Simulation summary

α-cristobalite SiO<sub>2</sub>(101) with 4.9 Q³ silanols per nm², reaction O-[C3H9Si]* + Ru(EtCp)2 → O-Ru(EtCp)* + [C3H9Si]EtCp (Ru(EtCp)2 = bis(ethylcyclopentadienyl)ruthenium) at a full inhibitor layer of (dimethylamino)trimethylsilane (bound by SiMe3(NMe2) + H* → SiC3H9* + C2H7N; 2.5 per nm²), less one molecule per cell,, surface cell area 1.63 nm², p = 10 Pa | transition-state theory on rev-vdW-DF2//r2SCAN+rVV10 (remark: not checked against measurements; a higher saddle may lie on the way; from a constrained structure, not a true saddle; the separated products may be too high; with estimated vibrations) | log10 of the net rate per site in s⁻¹, ignoring competing reactions (150 °C) -38.0 | log10 of the net rate per site in s⁻¹, ignoring competing reactions (250 °C) -31.4 | log10 of the net rate per site in s⁻¹, ignoring competing reactions (350 °C) -26.9